Crystal & Symmetry & Functional & Result \\
\hline
Li2SrRh2 & I4/mmm & DFT-r2SCAN & largest atomic moment 0.54 μB; magnetisation 0.13 T; size of the spin polarisation at Fermi level 63 %; lead of parallel spins over the best other order 10 meV per magnetic atom \\
EuZnBiSb & I4/mmm & DFT-r2SCAN & density 8.29 g/cm³; energy above competing phases 12 meV/atom; cohesive energy 2.76 eV/atom; states at Fermi level 0.30 per eV per atom \\